Calculated properties

## SiF3-CH2NH2 cluster (modelling a low-k film, as deposited or after a plasma) undergoing Si-C bond cleavage by OH⁻ in water, extra explicit waters: 3, etchant: 1 M, mechanism: associative
ωB97M-V/SMD//B3LYP-D4 results
remark: this method missed its lab check
electronic energy of the post-reaction complex with respect to the separated reactants: -253.7 kJ/mol

## Si–O scission in SiO2 by NH2OH(aq) (attacking atom: O, cluster model: SiF3-OSiH3), extra explicit waters: 3, etchant: 1 M, mechanism: associative
ωB97M-V/SMD//B3LYP-D4 results
remark: this method missed its lab check
electronic energy of the post-reaction complex with respect to the separated reactants: -71.7 kJ/mol

## rupture of the Sc–O linkage of Sc(OH)2(H2O)–OSi(OH)3 (a molecular model of scandium silicate) on reaction with H3PO4 in water, 3 additional explicit water molecules, 1 M etchant, pathway in which the metal first binds the incoming group
ωB97M-V/SMD//B3LYP-D4 results
remark: this method missed its lab check; includes the metal's uptake of water; the metal may hold too few waters; forms with a further bridge, which can be much lower, were left out
electronic energy of the post-reaction complex with respect to the separated reactants: -176.9 kJ/mol

## Si-Ge bond-breaking step in wet etching of SiGe (modeled by the Si(GeH3)(OH)F-GeH3 cluster) by liquid water, neat H₂O, associative path, 3 added explicit H₂O
ωB97M-V/SMD//B3LYP-D4 results
remark: this method missed its lab check
electronic energy of the post-reaction complex with respect to the separated reactants: -125.4 kJ/mol